We ran r2SCAN molecular dynamics on one impact of a neutral 50 eV Ar atom on structurally rearranged model of a-Si3N4 with F and NH species (incident at 30° from the normal, on a line that passes 1.59 Å from H 1.0 Å below the top and 1.66 Å from N 1.8 Å below the top, slab at 0 K) (remark: one trajectory, not a mean; a learned potential made the glass) and found that its maximum E_recoil over all F atoms of the slab is 0.58 eV and its maximum E_recoil over all H atoms of the slab is 1.16 eV.